crystal	space group	case	method	remark	result
β-Ga2O3	C2/m	Fe on Ga's site, octahedral Ga site, charge +2, 3 unpaired electrons, no free-carrier scattering, 1e20 defects/cm³	r2SCAN + T-matrix and Boltzmann transport	this method missed its lab check on dopants that give free carriers; the defect's scattering is probably a little low; leaves out scattering by the defect's spin or reorientation; the change in the bonds probably reaches beyond the atoms calculated	average rate of phonon scattering by defects at 1.5 THz from bond-stiffness changes alone 2.5 ns⁻¹; average rate of phonon scattering by defects at 2 THz from bond-stiffness changes alone 8.8 ns⁻¹; average rate of phonon scattering by defects at 3 THz from bond-stiffness changes alone 38 ns⁻¹; average rate of phonon scattering by defects at 4 THz from bond-stiffness changes alone 62 ns⁻¹; average rate of phonon scattering by defects at 6 THz from bond-stiffness changes alone 72 ns⁻¹
the reaction SiH2CH3* → CH3* + SiH2* on Si-terminated PtSi(011) (axes b < a < c)	-	-	optB88-vdW//rev-vdW-DF2	the same calculation in rev-vdW-DF2 missed its lab check	activation barrier relative to the adsorbed reactant 1.28 eV
amorphous ternary oxide containing indium and gallium in a mole ratio of 1 to 5	-	Ga atom (neighbours O at 1.85, 1.85, 1.89 and 2.19 Å; H at 1.69 Å; nearest metal Ga at 2.96 Å; 1.69 Å from the defect) at an O vacancy holding one H (charge 0; as H on metal; the missing O was bonded to 3 Ga; nearest metals Ga at 1.9 Å, Ga at 1.9 Å, Ga at 2.0 Å, Ga at 3.1 Å and Ga at 3.6 Å)	r2SCAN meta-GGA	a learned potential made the glass; this form is never the stable one in HSE06	Ns↑ − Ns↓ in the atom's PAW sphere 0.008 electrons; α minus β p-electron population in the atom's PAW sphere 0.010 electrons; d contribution to the atomic spin moment inside the PAW sphere 0.003 electrons
oxygen interstitial defect in a-In-Zn-O, In/Zn = 1/5	-	at a site where it rests at charge 0 as a peroxide ion, with O bonded to Zn at 1.99 Å, In at 2.21 Å, and O bonded to Zn at 2.03 Å, In at 2.20 Å, In at 2.47 Å, Fermi level at the conduction band minimum, against ½O2	DD-PBE0	a learned potential made the glass; not checked against measurements, and a related check on crystals missed; a single hole may be bound too weakly; one site in one model; includes a lasting rearrangement of the glass	formation energy at charge -1 0.12 eV
hydrogen interstitial defect in a-In-Ga-O, In/Ga = 2/1	-	180-atom supercell, sample 3, EF at the CBM, referenced to ½H₂	HSE06 (relaxed in HSE06)	a learned potential made the glass; the activation energy is too high, to judge by measurements	ΔEf(min) + ΔEm(long-range) for charge state +1 0.13 eV
monoclinic hafnium(IV) oxide	-	point defect Ir_Hf, spin state with total moment 0 μB for defect charge +1 and 1 μB for defect charge 0	DD-r2SCAN	the spin is unsure	ΔQ (+1/0) 3.99 amu^½ Å; maximum atomic displacement between charge states +1 and 0 0.41 Å
clean W(110)	-	C atom (in C5H15N2Si; bonded to 3 H and N; one of 4 alike) of reacted SiMe2(NMe2)2 (split into C5H15N2Si (on W) and CH3 (on W)), areal coverage of 0.88 per square nanometer	r2SCAN ΔSCF on r2SCAN+rVV10 geometries	its lab check passed, but had no case like this; other products may be lower; the hole is probably overscreened in this small cell; a charge-transfer final state, so the main line may lie higher	C 1s core-electron binding energy (CEBE) from EF on a scale anchored to one measured line 286.08 eV
normal Zn-O bond near the interface of a-Al₂O₃ on a-In₃GaZn₂O₈	-	0.6 Å into the amorphous In3GaZn2O8 from interface 2, total charge 0, reaction: Zn-O + H2 → Zn-H + H-O	HSE06 hybrid DFT	one path at one site in one model; may include a change elsewhere in the stack; not checked against measurements	transition-state energy relative to the isolated neutral site and gas-phase H₂ 1.87 eV; final-state energy relative to the isolated neutral site and gas-phase H₂ 0.70 eV
amorphous In₂O₃	-	In atom (with a share of the trapped electrons; neighbours O at 2.10, 2.18, 2.19 and 2.25 Å; nearest metal In at 2.83 Å; 3.87 Å from the defect) at interstitial H (charge -1; as a hydroxyl; nearest metals In at 2.6 Å, In at 2.7 Å, In at 2.8 Å, In at 2.8 Å and In at 3.1 Å)	r2SCAN meta-GGA	such values missed their lab check, which had only other elements; a learned potential made the glass; it may ionize in a larger cell; metals trap two of the electrons, and in HSE06 such forms are almost never as stable as charge +1; includes a lasting rearrangement of the glass	C_Q (e²qQ/h) of ¹¹⁵In -190 MHz; asymmetry ηQ of the quadrupole coupling tensor 0.83
third intermediate in the aqueous cleavage of the Si-N bond of Si(OH)3-NHCH3 (a cluster model of SiCN) by F⁻	-	3 further explicit waters, etchant at 1 mol/L, associative path; at this point: adduct	B3LYP-D4/C-PCM	-	d(Si–N) for the bond to the leaving group 2.023 Å; new-bond length d(Si–F) 1.741 Å; angle between the newly formed bond and the leaving-group bond 171 degrees
the gas-phase dissociation SiBr(NMe2)3⁻ → SiBr(NMe2)2⁻ + NMe2	-	-	ωB97M-V//ωB97X-D3(BJ)	not checked against measurements; the ion is at best metastable; a dipole-bound anion wouldn't show in this basis	E_diss at 0 K 1.63 eV
L10 GaTi	-	DFT-r2SCAN optimised crystal structure	DFT (PBEsol)	-	specific Sharvin conductance, (001) plane 0.639 ×10¹⁵ S/m²; specific Sharvin conductance, (100) plane 0.797 ×10¹⁵ S/m²; specific Sharvin conductance, (110) plane 0.856 ×10¹⁵ S/m²; specific Sharvin conductance, (101) plane 0.773 ×10¹⁵ S/m²; specific Sharvin conductance, (111) plane 0.835 ×10¹⁵ S/m²
IGZO (ZnInGaO₄)	R3m	point defect Fe_Ga, orientationally averaged, ordered configuration, 1×10²⁰ cm⁻³ defects in the +1 charge state with 4 unpaired electrons each, without scattering by free carriers	HSE06 (partly with r2SCAN force constants) + T-matrix and Boltzmann transport	the same calculation in r2SCAN missed its lab check on dopants that give free carriers; the defect's scattering is probably a little low; leaves out scattering by the defect's spin or reorientation; the change in the bonds probably reaches beyond the atoms calculated; the real, disordered material conducts heat much less well	lattice thermal conductivity κL at 300 K including only the force-constant perturbation of the defect 24.3 W m-1 K-1
amorphous In-Ga-Zn oxide (In:Ga:Zn = 5:1:6)	-	O atom (neighbours Zn at 1.94 Å (which has 4 O), Zn at 2.01 Å (5 O), Zn at 2.04 Å (4 O), In at 2.05 Å (4 O)), defect-free, quenched sample 4, 1 eV broadening, energy scale calibrated to ZnO's measured peak	LAK with a full core hole on r2SCAN geometries	not checked against measurements; a learned potential made the glass	O K-edge XANES peak height (absolute cross section, peak 1 of 3) 1.16 Mb; cross section at the 2nd of 3 maxima in the O K-edge NEXAFS 0.56 Mb; oxygen K-edge X-ray absorption cross section at peak 3 of 3 0.41 Mb
amorphous indium gallium zinc oxide with an atomic ratio of In:Ga:Zn = 3:1:2	-	Ga atom (bonded to 4 O; 2.82 Å from the defect) at interstitial H (charge -1; as a hydroxyl; nearest metals Zn at 2.3 Å, Ga at 2.4 Å, Zn at 2.7 Å, In at 2.8 Å and Ga at 2.8 Å)	LAK on r2SCAN geometries	such values missed their lab check; a learned potential made the glass; it may ionize in a larger cell; metals trap two of the electrons, and in HSE06 such forms are almost never as stable as charge +1; includes a lasting rearrangement of the glass; the sign means little, as η is near 1	⁷¹Ga QCC (C_Q) -10.8 MHz
gas-phase DEA reaction CuCl(NH₂) + e⁻ → Cu(NH₂)⁻ + Cl	-	-	PBE0-D3(BJ)//ωB97X-D3(BJ)	not checked against measurements; the double hybrid and the other functionals disagree	minimum energy thermochemically required for the reaction at 0 K 2.92 eV
Hf at the (10-11)[1-210] symmetric tilt grain boundary of hcp Ru	-	one impurity atom per 0.66 nm²	RPBE	the same calculation in r2SCAN missed its lab check	lowest segregation energy, referenced to a substitutional site in bulk Ru (negative values favour segregation) -0.50 eV
a-SiCN:H with 21 at.% H (modeled as Si₄₆N₃₂C₂₆H₂₈)	-	reaction Si-C + NH3 → Si-NH2 + H-C of one molecule with one Si-C bond, 3 typical bonds, averaged	rev-vdW-DF2 on r2SCAN+rVV10 geometries	barely checked against measurements; the glass is a bond-switching model; this glass's gap and easiest reactions may be those of defects; probably about 0.2 eV too low, to judge by coupled cluster on molecules; many such bonds gave no path; at some sites a higher saddle may lie on the way	E(TS) − E(free molecule) − E(empty glass) 2.07 eV
amorphous HfO2 and amorphous SiO2 between TiN(001) electrodes with 1.7 more O per nm²	-	Si atom (bonded to 4 O at 1.63 to 1.67 Å; 2.3 Å from the defect's centre; 3.5 Å into the amorphous SiO2 from the electrode's outer plane) at interstitial H (2.3 Å into the amorphous SiO2 from the electrode's outer plane) in a stack	PBEsol ΔSCF on r2SCAN geometries	atoms' shifts narrowly missed their lab check; one small model of the interface; the shift's zero is unsure by a few tenths of an eV; the frozen core made Si's shifts 12% too large in test molecules	Si 2p CLS vs. the mean BE 3–5.5 Å from the metal in defect-free a-SiO₂ 0.68 eV; initial-state binding-energy shift ΔE_init of Si 2p w.r.t. the site average in pristine a-SiO₂ at a distance of 3 to 5.5 Å from the metal 0.61 eV; Si 2p final-state shift relative to the mean line of defect-free amorphous SiO₂ between 3 and 5.5 Å from the metal 0.07 eV
free-standing (010) slab of polar orthorhombic (Pca21) ZrO₂ with 4 cation layers	-	polar axis along c, 2 H₂O adsorbed on each surface per 27 Å² cell	r2SCAN+rVV10	not checked against measurements; it may have no barrier to the lower form; only metastable	E_form from bulk monoclinic P21/c and free molecular H₂O at 0 K -19.2 meV per cation; excess energy over the most stable geometry identified for the same slab 7 meV per cation
L12 zirconium trialuminide	-	DFT-r2SCAN optimised crystal structure	PBEsol + Boltzmann transport with a constant mean free path	not checked against measurements	Δρ⊥/ρ0 (orbital, averaged over three axes, Bλ = 100 T·nm) 1.0 %; Δρ⊥/ρ0 (orbital, averaged over three axes, Bλ = 1000 T·nm) 32 %; orbital Δρ∥/ρ0 averaged over three axes at Bℓ = 100 T·nm 0.59 %; orbital Δρ∥/ρ0 averaged over three axes at Bℓ = 1000 T·nm 13 %
OH/H-terminated Si(100)-(2×1) (one of each per dimer, all OH on the same side of the dimer row)	-	band of the Hf-O stretch of O bonded to Hf and Si (mixed with the motion of the slab's own bonds; Si-O stretch of O bonded to Hf and Si; one mode per cell) at the reacting site after the step O-H* + HfCl4 → O-HfCl3* + HCl, cell covering 1.2 square nanometres	DFT (PBEsol)	not checked against measurements; the product may have lower forms; less sure, as it couples to atoms that were held	infrared intensity I⊥ (per cell, field perpendicular to the surface plane) 3.0 km/mol
gas-phase dissociative electron attachment e⁻ + TaO(OMe)3 → TaO(OMe)2 + OCH3⁻	-	-	ωB97M-V//ωB97X-D3(BJ)	not checked against measurements	minimum energy thermochemically required for the reaction at 0 K 3.46 eV
complexation equilibrium [SnF₂(H₂O)₄]²⁺ + F⁻ ⇌ [SnF₃(H₂O)₃]⁺ + H₂O in water	-	-	r2SCAN-D4/SMD//B3LYP-D4 with no outer waters	the same calculation in ωB97M-V/SMD missed its lab check; the method's mean absolute error on like measurements is 8.8 log units	log₁₀ K_bind (25 °C) 29.0